Calculated properties

Fe$_{7}$Pd$_{3}$ (P4/mmm) | r2SCAN | calculated electronic band gap 0.00 eV
NdGaGe2O7 (P21/c) | HSE06 (remark: 4f levels left out) | calculated electronic band gap 4.97 eV
samarium triformate (Sm(HCO$_{2}$)$_{3}$) (R3m) | HSE06 (remark: 4f levels left out) | calculated electronic band gap 5.95 eV
NaCu2AsS4 (I-42m) | HSE06+D3 | calculated electronic band gap 2.33 eV
Ti$_{3}$(BO$_{3}$)$_{4}$ (R-3) | HSE06 | calculated electronic band gap 3.75 eV
CdBeTe$_{2}$ (I-42d) | DD-r2SCANH with spin-orbit coupling | calculated electronic band gap 2.74 eV
NaBC (P6$_{3}$/mmc) | HSE06 | calculated electronic band gap 1.81 eV
K$_{2}$W$_{7}$S$_{16}$ (Pc) | r2SCAN+rVV10 | calculated electronic band gap 1.92 eV
Ti$_{4}$TaW$_{5}$N$_{10}$ (Cm) | r2SCAN | calculated electronic band gap 0.00 eV
PbAs$_{2}$O$_{6}$ (C2/c) | G0W0 with spin-orbit coupling | calculated electronic band gap 5.18 eV
Li$_{4}$BaSrCaSi$_{2}$N$_{6}$ (C2) | HSE06 | calculated electronic band gap 3.10 eV
Ba$_{2}$Pr$_{2}$Bi$_{3}$ (R-3m) | r2SCAN+rVV10 (remark: 4f levels left out) | calculated electronic band gap 0.00 eV
HfMoCo2Si2 (Pmc21) | HSE06 | calculated electronic band gap 0.00 eV
LiMg$_{2}$InF$_{8}$ (P2/c) | HSE06 | calculated electronic band gap 7.33 eV
Cu2GeSeS2 (Imm2) | HSE06 | calculated electronic band gap 0.75 eV
Ca$_{2}$ZnTiO$_{5}$ (Pnma) | HSE06 | calculated electronic band gap 3.35 eV
CaSnTeO$_{6}$ (P-31c) | HSE06 | calculated electronic band gap 4.66 eV
MgSb2O4 (P42/mbc) | r2SCAN | calculated electronic band gap 2.82 eV
HgInGaSnP$_{4}$ (I-4) | DD-RSH-CAM with spin-orbit coupling | calculated electronic band gap 1.17 eV
Cu29Be3Ge4 (Cm) | r2SCAN | calculated electronic band gap 0.00 eV
Mg15Ti16RuO48 (R3) | r2SCAN | calculated electronic band gap 1.14 eV
AgAu$_{6}$Sc$_{7}$O$_{14}$ (P6$_{3}$/m) | r2SCAN | calculated electronic band gap 2.30 eV
TaSbO$_{5}$ (C2) | HSE06 | calculated electronic band gap 4.35 eV
MgAlF$_{5}$ (C2/c) | HSE06 | calculated electronic band gap 9.38 eV